According to r2SCAN meta-GGA, Ti8CN3 (P2/m) (+4.5% strain along [010], no Poisson relaxation) has a density of states within about 0.4 eV of the Fermi energy of 0.544 states/eV per atom, a strain energy E_s of 31.10 meV atom⁻¹ and a tension-positive uniaxial stress of 17.03 GPa.

According to PET-OMat-S (machine-learned potential), Li3AuCl4 (I4/mmm) has a shear modulus (VRH average) of 10.01 GPa, a polycrystalline Young's modulus (Hill) of 27.18 GPa, a C11 of 54.74 GPa, a C12 of 42.26 GPa, a C13 of 23.28 GPa and a C33 of 29.39 GPa.

According to DFT-LDA, cubic Mo4GaSe8 (-1.6% (001) biaxial strain) (remark: doubtful: the smearing may have much effect on the result) has a total magnetic moment per atom of 0.0 μ_B/atom.

According to DFT (PBE), ScInGa2O6 (R3) (remark: doubtful: it includes the strain energy of another functional's geometry) has an E_f of -2.1 eV atom⁻¹.

According to vdW-DF-cx, Ba3ZrSn2O9 (P4/mmm) has an atomic volume of 15 A^3/atom.

According to MACE-MPA-0 (machine-learned potential), Pb2GeSe3 (P-3m1) (+1% biaxial strain in the (10-10) plane) has an atomic volume of 28 A^3/atom.

At the PET-OMat-S (machine-learned potential) level, PtRu5 (Pmmm) shows a wavenumber of the lowest-lying optical phonon at the Brillouin zone centre (negative if imaginary) of 103.2 cm^-1.

According to SevenNet-l3i5 (machine-learned potential), a 2D form of molybdenum disulfide (MoS2) (-1.6% in-plane uniaxial strain perpendicular to the shortest lattice vector) has a strain energy E_s of 2.185 meV atom⁻¹ and a uniaxial stress (tension positive) of -1.492 N/m.

According to PBE0@PBE, gold(I) bromide (AuBr) (P42/ncm) (+1.6% (001) biaxial strain) has a calculated E_gap of 3.2 eV.

At the DFT (PBE) level, Ni2GaSb (Pmn21) shows a density of states within about 0.2 eV of the Fermi energy of 0.315 states/eV per atom.

According to r2SCAN+rVV10, SrBeTiPb2 (P4/nmm) (remark: doubtful) has a total magnetic moment per atom of 0.4 μ_B/atom.

When MoSe2 (P63/mmc) at ambient pressure is measured, the smallest direct gap is 1.42 eV (bulk). At the GFN1-xTB (tight binding) level, 2H-molybdenum diselenide (at 1 GPa) (remark: doubtful: it relaxed to a cell whose proportions differ from the given one's by over 8%) shows a calculated E_g (direct) of 1.204 eV.

At the PBE+D3(BJ) level, Nb2S3Se (P-6m2) (P-6m2 order with 15% unlike pairs) shows a calculated E_gap of 0.0 eV.

According to LDA (VWN), ordered GeSe0.5Te0.5 (R-3m) (remark: doubtful: the gap is so narrow that the bands may be crossed or inverted) has a calculated E_gap of 0.1 eV.

At the r2SCAN+rVV10 level, ordered WS1.75Se0.25 (P3m1) (+0.8% (0001) biaxial strain) shows a strain energy E_s of 2.180 meV atom⁻¹ and a ⟨σ_∥⟩ (tension positive) of 2.344 GPa.

According to MS2, Bi2RuFeO6 (Pmm2) (remark: doubtful) has a density of states within about 0.2 eV of the Fermi energy of 0.300 states/eV per atom, a spin polarisation of the electronic states near the Fermi level of -71.49 % and a largest local spin magnetic moment μ_spin of 3.687 Bohr magnetons.